1. monoclinic HfO2 in P21/c, interstitial Li, charge +1, no free-carrier scattering, 1e20 defects/cm³, averaged over directions: HSE06 (partly with r²SCAN force constants) + T-matrix and Boltzmann transport (remark: the same calculation in r2SCAN missed its lab check on dopants that give free carriers; the defect's scattering is probably a little low; the host's anharmonic force constants fit less well than usual; rough, as an atom is too loosely held to be harmonic) reduction of the lattice thermal conductivity at 300 K 9.4 %, added thermal resistivity at 300 K 8.0 m K/kW
2. beta-MoSi2, interstitial O atom (O_i): r²SCAN with HSE06 band edges (remark: a further charge may be stable; a lower state may be missing; a charge may not be stable; this method missed its lab check) highest stable charge 0.00 e, lowest stable charge -2 e
3. amorphous SiO_x network with stoichiometry x = 1.5 (represented by Si44O66), one H2O molecule, at rest in the lowest-energy site of one cell, centered 2.61 Å from the nearest atom of the pristine glass, shortest contact H–O 1.98 Å: r²SCAN+rVV10 (remark: the glass is a bond-switching model) harmonic wavenumber of the guest with the glass held still (7th highest mode) 210 cm-1, harmonic wavenumber of the guest with the glass held still (8th highest mode) 120 cm-1, harmonic wavenumber of the guest with the glass held still (9th highest mode) 110 cm-1
4. amorphous InGaZnO_x (In/Ga/Zn molar ratio 1/2/1), O atom (bonded to 1 In and 2 Ga; 2.97 Å from the defect) at an O vacancy (charge 0; the missing O was bonded to 1 In and 2 Ga; nearest metals Ga at 1.4 Å, In at 1.7 Å, Ga at 2.9 Å, Zn at 3.3 Å and Ga at 3.4 Å): HSE06 on r²SCAN geometries (remark: such values missed their lab check; a learned potential made the glass) quadrupole coupling C_Q of ¹⁷O 5.52 MHz
5. amorphous InGaZnO4 of low density (4.75 g/cm³), O atom (bonded to 1 In, 1 Ga and 1 Zn at 1.80 to 2.13 Å), defect-free, quenched sample 3: LAK on r²SCAN geometries (remark: such values missed their lab check; a learned potential made the glass) quadrupole coupling C_Q of ¹⁷O 5.43 MHz
6. reaction AlH3* + CuI* → AlH3I* + Cu* on Cu(111): r²SCAN+rVV10//rev-vdW-DF2 (remark: this method puts whole depositions too far uphill; a bond is so stretched that an adsorbate may be little more than its pieces) reaction energy (each species adsorbed separately) 0.23 eV
7. palladium–lead neutral-atom pair in isolation, best candidate found for the electronic ground state: scalar-relativistic r²SCAN highest occupied orbital energy (0.9 Å apart) -5.66 eV, highest occupied orbital energy (1 Å apart) -5.64 eV, highest occupied orbital energy (1.1 Å apart) -5.15 eV, highest occupied orbital energy (1.2 Å apart) -5.06 eV, highest occupied orbital energy (1.3 Å apart) -4.76 eV, highest occupied orbital energy (1.4 Å apart) -4.29 eV
8. the gas-phase reaction Ti(NMe2)3(NEt2) → TiH(NMe2)3 + EtN=CHMe: r²SCAN-D4//PBE0-D3(BJ) (remark: not checked against measurements) reaction enthalpy at 298 K 171.2 kJ/mol